Simulation summary

When AgCd2AlTe4 (space group I-42m) is calculated with r2SCAN+rVV10, the formation energy from the elements is -0.5 eV per atom.
We ran r²SCAN on C_O–Hf_Ga in β-Ga2O3 (space group C2/m) and found that its binding energy E_b for (C_O-Hf_Ga)⁺ formed from C_O⁰ + Hf_Ga⁺ (energy cost of separating the pair) is -0.48 eV and its binding energy E_b for (C_O-Hf_Ga)⁻ formed from C_O²⁻ + Hf_Ga⁺ (energy cost of separating the pair) is 0.71 eV.
When the H_i defect in Na2BeB2O5 (space group C2/c) (Δμ at the growth limit of lowest defect ΔH_f) is calculated with r2SCAN with HSE06 band edges, the defect formation energy at the valence band maximum (q = +1) is -1.73 eV and the defect formation energy at the valence band maximum (q = -1) is 6.33 eV.
When the Ge_Zr defect in m-ZrO2 is calculated with HSE06, the donor level (0/+) above E_v is 0.58 eV, the donor level (0/+) below E_c is 4.63 eV, the transition level (2−/0) above E_v is 3.71 eV and the transition level (2−/0) below E_c is 1.50 eV.
We ran r2SCAN+rVV10 on SiAsSe (space group Pnna) and found that its calculated single-layer band gap is 2.53 eV and its calculated minimum vertical band gap of the free-standing layer is 2.62 eV.
When Sc on Hf's site in monoclinic HfO2 (space group P21/c) is calculated with r2SCAN with HSE06 band edges, the unpaired-spin count for q = +1 is 0.00, the unpaired-spin count for q = 0 is 1 and the unpaired-spin count for q = -1 is 0.00.
We ran r²SCAN on Lu3ScO6 (space group R-3) and found that its shortest Sc–O bond length is 2.09 Å and its shortest Lu–O bond length is 2.16 Å.
We ran r²SCAN on AgMgAlF6(10-10) (space group P-31c) (outermost layer Mg (out of MgAl), subsurface 2 F, 2 F, Al (out of MgAl) and 2 F) and found that its γ_surf is 0.8 J m⁻².
When U3Fe4Ge4(001) (space group Immm) (outermost layer UGe2, subsurface U and, on the other side, outermost layer U, subsurface 2 Fe) is calculated with r²SCAN, the γ_avg is 1.41 J m⁻² and the average of the principal surface stresses (mean of both faces, tension positive) is 1.2 N/m.
We ran HSE06 on Ba on Cs's site in CsPrS2 (space group R-3m) (remark: further charges may be stable; 4f levels left out) and found that its donor level (0/+) above E_v is 2.96 eV and its donor level (0/+) below E_c is 0.04 eV.
When alpha-BaCu2S2(100) (outermost layer Ba, subsurface S) is calculated with r²SCAN, the vertical relaxation of surface barium (negative towards the centre of the slab) is -0.54 Å.
When Mg on Y's site in YSc5N6 (space group C2/m) is calculated with HSE06, the acceptor level (−/0) above E_v is 0.00 eV and the acceptor level (−/0) below E_c is 0.95 eV.